Calculated properties

At the harmonic transition-state theory on RPBE//rev-vdW-DF2 level, the surface reaction RuO₃_ads → RuO₂_ads + O_ads on Ru(0001) with 5.9 × 10¹⁴ cm⁻² of preadsorbed I (supercell area of 1.02 nm²) (remark: the saddle has no imaginary mode on a rigid slab; any barrier to entering the layer is left out) shows a log10 of the reactive sticking coefficient at 300 °C, neglecting site blocking by the layer of 0.0.
At the binary-encounter-Bethe (BEB) theory on Hartree-Fock orbitals with an ωB97M-V threshold level, gaseous BMe2(OH2) (name: aquadimethylboron) (remark: not checked against measurements) shows a k_ion (Maxwellian electrons, k_BT = 2 eV) of 1.3e-15 m³/s, a k_ion (Maxwellian electrons, k_BT = 3 eV) of 5.2e-15 m³/s, a k_ion (Maxwellian electrons, k_BT = 5 eV) of 2.1e-14 m³/s and a k_ion (Maxwellian electrons, k_BT = 10 eV) of 8.7e-14 m³/s.
According to PBEsol ΔSCF on r2SCAN+rVV10 geometries, a Cl atom (in Cl2MoO2; bonded to Mo, and to Al of the surface) of reacted MoO2Cl2 (split into ClMo (on Al), 2 × O (on Al) and Cl (on Al)) on clean (111) surface of aluminum (0.91 nm⁻² coverage) (remark: not checked against measurements; other products may be lower) has a chemical shift of the chlorine 2p3/2 binding energy relative to chlorine bonded to molybdenum in MoO₂Cl₂ vapour, corrected by adding the work function of the adsorbate-free surface of -3.59 eV.
According to HSE06, a hydrogen interstitial in m-ZrO₂ (total magnetic moment 0 μB for q = +1 and 1 μB for q = 0) (remark: one charge is never the lowest (negative U)) has a mass-weighted atomic displacement between the relaxed +1 and 0 charge states of 1.64 amu^½ Å and a peak atomic displacement for the +1/0 charge-state pair of 0.18 angstrom.
According to rev-vdW-DF2, the band of the antisymmetric Mo-O stretch of O bonded to Mo (one mode per cell) at the reacting site after the step Si-H* + MoO2Cl2 → Si-MoO2Cl* + HCl on Si(111):H with one H on every atop site (1.2 nm² surface cell) (remark: the product may have lower forms) has a ν̃_harm of 945 cm⁻¹.
At the PBEsol + transition-state theory with r2SCAN vibrations level, the Au-Al compound AuAl (space group P2₁/m) (Au-rich by 0.2 at.%, β = 92°) (remark: the same calculation in r2SCAN missed its lab check on diffusion in compounds; a lower path may exist) shows an Arrhenius activation energy of the b-axis net-transport diffusion coefficient (not the tracer one) of Au at 300 °C of 1.08 eV, a log₁₀(D_b / cm² s⁻¹) for net Au transport at 100 °C (non-tracer) of -20.0, a log₁₀(D_b / cm² s⁻¹) for net Au transport at 300 °C (non-tracer) of -15.0 and a log₁₀(D_b / cm² s⁻¹) for net Au transport at 400 °C (non-tracer) of -13.6.
According to ωB97M-V//ωB97X-D3(BJ), the gas-phase dissociative ionization e⁻ + BMe2(OiPr) → BMe(OiPr) + CH3⁺ + 2 e⁻ (remark: not checked against measurements) has a 0 K thermochemical threshold energy of 14.16 eV.
According to transition-state theory on HSE06-D3(BJ)//r2SCAN+rVV10, the reaction O-H* + HfCl4 → O-HfCl3* + HCl at a full inhibitor layer of 3-hexyne (bound by hexyne + H* → C6H11*; 2.7 per nm²) on amorphous TiO2 with 4.1 OH per nm² (1.46 nm² cell, gas at 10 Pa) (remark: not checked against measurements; one patch of a glass that a learned potential made; the rate leaves out the wait in a deeper state, so may be far too fast; the separated products may be too high; with estimated vibrations) has an Arrhenius activation energy for product desorption into the gas phase at 250 °C of 0.54 eV and a log10 of the first-order rate constant for desorption of the gaseous product in s⁻¹ at 250 °C of 10.6.
At the harmonic transition-state theory on optB88-vdW//rev-vdW-DF2 level, the reaction MoF5* + SiI3* → MoF4* + SiFI3* on Si-terminated Mo3Si(110) (remark: the same calculation in rev-vdW-DF2 missed its lab check on barriers) shows a log10 k_fwd (s⁻¹ per site, unit coverages) at 200 °C of -0.3, a log10 k_fwd (s⁻¹ per site, unit coverages) at 300 °C of 2.0 and a log10 k_fwd (s⁻¹ per site, unit coverages) at 400 °C of 3.6.
At the HSE06 level, a chlorine substitutional on carbon in beta-SiC (lowest-energy structure taken separately for each charge) (remark: not checked against measurements) shows an elastic dipole P at charge +3, Fermi level at the valence band maximum, with P_ij = P δ_ij (positive for expansion of the host) of 15.1 eV.
At the HSE06+rVV10 on r2SCAN+rVV10 geometries level, one Re atom on free-standing pristine monolayer 1T-PtS2 (remark: not checked against measurements; assumes that the spin changes freely) shows a through-plane migration barrier across the sheet from the landing site of 1.62 eV and an energy barrier for passing through the monolayer from its lowest-energy site of 1.50 eV.
According to r2SCAN+rVV10, a parallel bilayer of WS2 midway between AbA BcB and AbA CaC stacking (at -2% biaxial strain, sites lettered from the bottom, anions in capitals) (remark: not checked against measurements) has a ΔE_tot w.r.t. AbA BcB stacking of 12.68 meV per unit cell and a perpendicular distance between facing atomic planes of neighbouring layers of 3.259 angstrom.
At the ωB97X-D3(BJ) level, gaseous As(OMe)2⁻ (singlet, anion of: dimethoxoarsenic) shows a charge on the As atom from Hirshfeld population analysis (HPA) of -0.26 e and a net charge of each methoxo ligand from Hirshfeld analysis of -0.37 e.
At the r²SCAN level, wurtzite GaN with Ca on 12.5% of the cation sites and Si on 12.5% of the cation sites (stress-free, one quasi-random Ga36Ca6Si6N48 cell, uniform polarization reversal through the layered hexagonal structure) (remark: the same calculation in r2SCAN+rVV10 missed its lab check; real films switch at far lower fields) shows a homogeneous-switching coercive field from the path's steepest slope, forward of 42.9 MV/cm and an intrinsic E_c from the steepest slope of the path (backward) of 46.1 MV/cm.
At the ωB97X-D3(BJ) level, an intermediate of the gas-phase ligand exchange Ti(N(CH3)2)4 + SiH2Cl2 → Ti(N(CH3)2)3Cl + SiH2ClN(CH3)2 (2S+1 = 1, bonds present: old and new, off-path structure) shows an entropy relative to the separated reactants at 298 K and 1 bar of -202.3 J/(mol K) and a net charge of the first reactant fragment from Hirshfeld population analysis of 0.21 e.
At the r2SCAN+rVV10 level, the reaction O-SiH2(NEt2)* → O-SiH3* + EtN=CHMe (β-hydride elimination; following O-H* + SiH2(NEt2)2 → O-SiH2(NEt2)* + HNEt2; the grafted Si is bonded to one O of the surface) on a-SiO₂ with 4.1 OH/nm² (1.45 nm² supercell) (remark: one patch of a glass that a learned potential made) shows a zero-point energy correction to the activation energy of -0.13 eV and a ZPE contribution to the reaction energy, taken to the separated products of -0.24 eV.
According to r²SCAN, polar o-HfO₂ with 50% of the cations replaced by Zr (zero pressure, single Hf₁₆Zr₁₆O₆₄ SQS realization, uniform (no nucleation or domain walls) switching via Pbcm with through-plane O displacement past the cations) (remark: not checked against measurements) has a ferroelectric switching energy barrier of 161.5 meV per formula unit, a total energy change on polarization reversal with the dopant configuration frozen of 0.0 meV per formula unit and a switched charge density along c divided by two (P_s) of 68.5 μC/cm2.
At the transition-state theory on ωB97M-V//r2SCAN+rVV10 level, the reaction C3H9OSi* + H2 → C3H10OSi + H* at a full inhibitor layer of (dimethylamino)trimethylsilane (bound by SiMe3(NMe2) + H* → SiC3H9* + C2H7N; 3.9 per nm²) on a-Ta₂O₅ (4.7 OH/nm²) (10 Pa gas pressure, 1.27 nm² cell) (remark: r2SCAN+rVV10 missed its lab check on layers' densities and losses; one patch of a glass that a learned potential made; the loss may only thin the layer; the slab has a lower form) shows a log10 of the net turnover frequency in s⁻¹ at 150 °C, neglecting competing reactions of -18.7, a log10 of the net turnover frequency in s⁻¹ at 250 °C, neglecting competing reactions of -14.6, a log10 of the net turnover frequency in s⁻¹ at 350 °C, neglecting competing reactions of -11.9 and a log10 of the net turnover frequency in s⁻¹ at 450 °C, neglecting competing reactions of -9.9.
According to HSE06, a complex of a fluorine interstitial and a hydrogen interstitial in calcium fluoride (CaF₂) (space group Fm3̄m) (lowest-energy structure taken separately for each charge) (remark: not checked against measurements) has a hydrostatic strain-induced shift in formation energy for charge state q = 0 at ΔV/V = -1.5% of 82 meV, a hydrostatic strain-induced shift in formation energy for charge state q = 0 at ΔV/V = +1.5% of -79 meV, a change in defect formation energy at -2% biaxial strain in the (001) plane, most favorable orientation, charge state 0 of 154 meV, a change in defect formation energy at +2% biaxial strain in the (001) plane, most favorable orientation, charge state 0 of -162 meV, a strain-induced shift in formation energy for the lowest-energy defect orientation, uniaxial stress along [110], -1% strain, q = 0 of 6 meV and a strain-induced shift in formation energy for the lowest-energy defect orientation, uniaxial stress along [110], +1% strain, q = 0 of -35 meV.
According to r2SCAN on r2SCAN+rVV10 geometries, a free-standing (110) film of 8 cation layers cut from polar orthorhombic (Pca21) Hf0.5Zr0.5O2 (polar axis c, Hf and Zr in alternate planes, at -1.5% biaxial strain, bare) (remark: not checked against measurements) has a surface formation energy (mean of both faces, relative to the equally strained crystal) of 1.8 J m⁻², an E − E_bulk(monoclinic P21/c, unstrained) of 586.7 meV per cation, an E_rel of the parent bulk at equal strain (ref. unstrained bulk m-phase, P21/c) of 83.9 meV per cation and a magnitude of the vacuum-level offset between the two faces of 0.00 eV.
According to RPBE//PBE0-D3(BJ), the gas-phase reaction SiH3I → SiH2I + H (remark: not checked against measurements) has a ΔH_298K of reaction of 341.7 kJ mol⁻¹.
According to CCSD(T)//ωB97X-D3(BJ), the gas-phase ion-pair formation e⁻ + HfO(OH)2 → HfO(OH)⁺ + OH⁻ + e⁻ (remark: not checked against measurements) has a 0 K thermochemical threshold energy of 10.63 eV.
According to harmonic transition-state theory on rev-vdW-DF2, the reaction N₂H₄* + F* → NH₂NH* + HF* on Ir(111) precovered with 7.8 F per nm² (supercell area of 1.03 nm²) (remark: this method missed its lab check on clean surfaces' barriers; a lower minimum lies just before the saddle; may be too fast, as any rise to the separated fragments isn't counted) has a log10 k_fwd (s⁻¹ per site, unit coverages) at 200 °C of 8.1, a log10 k_fwd (s⁻¹ per site, unit coverages) at 300 °C of 9.0 and a log10 k_fwd (s⁻¹ per site, unit coverages) at 400 °C of 9.6.
According to LAK on r2SCAN geometries, an In atom (neighbours O at 2.07, 2.14, 2.18, 2.22, 2.31 and 2.32 Å; nearest metal Zn at 2.99 Å; 4.77 Å from the defect) at an O vacancy holding one H (charge 0; as H on metal; the missing O was bonded to 2 In and 2 Zn; nearest metals In at 1.9 Å, Zn at 2.0 Å, Zn at 2.2 Å, In at 2.7 Å and Zn at 3.5 Å) in amorphous multicomponent oxide with In, Ga and Zn cations in a mole ratio of 1:1:2 (remark: a learned potential made the glass; this form is never the stable one in HSE06) has a s-like net spin within the atom's PAW radius of 0.002 electrons, a l = 1 projected spin population in the atom's PAW augmentation sphere of 0.000 electrons and a d-projected spin population within the atomic PAW sphere of 0.000 electrons.
According to r2SCAN with semicore states, an In atom (bonded to 6 O at 2.09 to 2.58 Å) in amorphous multicomponent oxide with In, Ga and Zn cations in a mole ratio of 2:1:1 (pristine, quenched model 7) (remark: such values missed their lab check, which had only other elements; a learned potential made the glass) has an indium-115 quadrupolar coupling C_Q of 156 MHz.
At the r²SCAN level, a Ga atom (bonded to 5 O; 3.59 Å from the defect) at an O vacancy holding one H (charge +1; as H on metal; the missing O was bonded to 2 Ga and 1 Zn; nearest metals Ga at 1.8 Å, Zn at 2.2 Å, Ga at 2.8 Å, Ga at 3.1 Å and Ga at 3.3 Å) in amorphous oxide of Ga and Zn in the atomic ratio 2:1 (remark: such values missed their lab check; a learned potential made the glass) shows a NQCC C_Q for Ga-71 of 10.8 MHz and an asymmetry η_Q of the quadrupole coupling tensor of 0.84.
According to transition-state theory on r2SCAN+rVV10, one Ne atom in amorphous SiO2 with one OH group to six Si (modelled as Si36O75H6) (at one cell's bottleneck, in a ring of 7 Si and 7 O atoms, centred 2.15 Å from the nearest atom of the undisturbed glass, closest contact Ne to O 2.52 Å) (remark: not checked against measurements; the glass is a bond-switching model; uncertain by an order of magnitude or more; a real film may be far more permeable) has a log₁₀[P/(mol m⁻¹ s⁻¹ Pa⁻¹)] (that cell, dilute gas, 25 °C) of -17.3, a log₁₀[P/(mol m⁻¹ s⁻¹ Pa⁻¹)] (that cell, dilute gas, 200 °C) of -16.0 and a log₁₀[P/(mol m⁻¹ s⁻¹ Pa⁻¹)] (that cell, dilute gas, 400 °C) of -15.2.
According to r2SCAN+rVV10, a free-standing (001) film of 6 cation layers cut from θ (C2/m) Al2O3 (indexed on a 11.8 × 2.9 × 5.6 Å cell, 2×1 cell, with 3 H2O taken up on each face per 34 Å² cell) (remark: not checked against measurements; some molecules are loosely bound and turn easily; sensitive to the arrangement of H) has a magnitude of the vacuum-level offset between the two faces of 0.48 eV and an ionization energy shift with respect to the bare film (referenced to the bulk band edge, average of both faces) of -1.00 eV.
At the DLPNO-CCSD(T)/CBS//B3LYP-D4 plus ωB97M-V/SMD solvation level, the aqueous cleavage of the Ge-O bond of Ge(OH)3-OH by HF (3 further explicit waters, etchant at 1 mol/L, associative path) (remark: this method missed its lab check; the change with temperature is unreliable) shows a common logarithm of the transition-state theory (TST) rate per bond per second in 1 molar etchant at 80 °C of 3.6.
At the rev-vdW-DF2//r2SCAN+rVV10 level, the reaction CH3* + H* → CH4(g) (recombinative desorption) at the two atoms of the upper terrace's last dimer (Si-CH3 and Ge-H) on otherwise H-terminated Si(001)-(2×1) with rebonded SB steps (4.73 nm² supercell) (remark: not checked against measurements) shows an energy change of reaction, final state = separated products of 1.28 eV, a ΔE(ads. products), pre-desorption reaction energy of 1.13 eV and a product desorption energy of 0.16 eV.
According to ωB97X-D3(BJ), the gas-phase oxidative addition Ni(CO)3 + CH3CH2I → Ni(C2H5)I(CO)3 has a molar activation entropy from infinitely separated reactants along the singlet reaction path at 1 bar and 298 K of -162.8 J/(mol K) and a vibrational zero-point component of Δ‡H on the singlet PES referenced to the separated reactants of -0.1 kJ mol⁻¹.
At the r²SCAN level, an O atom (bonded to 3 In and 1 Ga; to 2 In and 1 Ga without the defect; 3.70 Å from the defect) at interstitial H (charge +1; as a hydroxyl; nearest metals Zn at 2.5 Å, In at 2.7 Å, In at 2.7 Å, In at 2.7 Å and Zn at 2.9 Å) in amorphous multicomponent oxide with In, Ga and Zn cations in a mole ratio of 2:1:3 (remark: not checked against measurements; a learned potential made the glass; includes a lasting rearrangement of the glass; without the cell's charged background, about 0.2 eV higher per unit of positive charge; with the core hole its sign may differ) shows an initial-state ΔBE(O 1s) vs. the O mean in the defect-free film of 0.04 eV and a ΔE_B(O 1s, initial state) with respect to the same site in the defect-free cell of 0.65 eV.